First-principles data

Q: What does r2SCAN meta-GGA give for zircon (ZrSiO₄)?
A: The dE_g/dT near 300 K (fixed lattice, r2SCAN phonons) is -0.543 meV/K.

Task: estimate the r2SCAN meta-GGA result for sapphire (Al₂O₃).
Answer: dE_g/dT near 300 K (fixed lattice, r2SCAN phonons) -0.571 meV/K